low-density amorphous InGaZnO4 (4.75 g/cm³), Ga atom (neighbours O at 1.79, 1.88 and 1.99 Å; H at 1.56 Å; nearest metal Ga at 3.02 Å; 1.56 Å from the defect) at interstitial H (charge -1; as H on metal; nearest metals Ga at 1.6 Å, Ga at 3.3 Å, Zn at 3.5 Å, Zn at 3.5 Å and Ga at 3.6 Å) by HSE06 ΔSCF on r²SCAN geometries (remark: not checked against measurements; a learned potential made the glass; usually not the lowest form at this charge; includes a lasting rearrangement of the glass; without the cell's charged background, about 0.2 eV higher per unit of positive charge) → Ga 2p binding energy relative to the average for gallium in the defect-free film -0.77 eV